Formula, Space group, Case, Theory, Density of states within about 0.4 eV of the Fermi level [states/eV per atom]
monoclinic HfTi₄MoN₆, No. 12, "neutral Hf-on-Ti antisite defect (Hf_Ti) (site 2 of 2), 36-site supercell", hybrid DFT (HSE06), 0.279
tetragonal NbPd₄, No. 87, "neutral Nb vacancy (V_Nb), 40-site supercell", DFT-PBEsol, 0.799
monoclinic PtAuBi₆, No. 12, -, v2-sregTM, 0.489
Heusler LiRhGa₂, -, "neutral Li-on-Rh antisite defect (Li_Rh), 64-site supercell", TM, 0.348